First-principles data

Crystal	Symmetry	System	Theory	Remark	⁶⁹Ga quadrupole coupling constant [MHz]	net spin within the atom's Voronoi cell [electrons]
wurtzite GaN	-	complex of Ca incorporated on the Ga sublattice and Li at an interstitial site, charge +1, spin 1/2, about Cs symmetry, nucleus: Ga with 4 N at 1.92 to 1.96 Å, 1.96 Å from the atom with the most spin, mean of 2 alike	r2SCAN on HSE06 geometries	-	21.4	-0.009
β-Ga2O3	C2/m	In on Ga's site next to a vacancy of O, charge +1, spin 1/2, on the Ga site with 4 O at a mean 1.84 Å and the O site with 3 Ga at a mean 1.91 Å, about Cs symmetry, nucleus: Ga with 6 O at 1.92 to 2.08 Å, 3.53 Å from the atom with the most spin, mean of 2 alike	PBEsol on HSE06 geometries	this charge is never the stable one	11.9	0.003